First-principles data

LAK on r²SCAN geometries predicts that an O atom (bonded to 3 In; 2.01 Å from the defect) at interstitial H (charge -1; as a hydroxyl; nearest metals Zn at 2.4 Å, Zn at 2.6 Å, In at 2.8 Å, Zn at 3.2 Å and In at 3.3 Å) in low-density amorphous InGaZnO4 (5.53 g/cm³) (remark: such values missed their lab check; a learned potential made the glass; metals trap two of the electrons, and in HSE06 such forms are almost never as stable as charge +1) has a C_Q(¹⁷O) of 4.24 MHz.